Calculations on CuGa3Sb2Se2 (space group P-4m2) with DFT (PBEsol) yield a volume of 25.0 Å^3/atom.
With MACE-MPA-0 (machine-learned potential), we obtain for Ca2AuPd (space group P4/mmm) a volume of 23.0 Å^3/atom.
Calculations on Al3BP3As (space group Pmm2) with DD-RSH-CAM yield a theoretical E_gap of 1.52 eV.
Calculations on MgV2Br6 (space group C2/m) (on the lattice of MgV2Cl6) with DFT-LDA yield a largest on-site spin moment of 3.097 μ_B.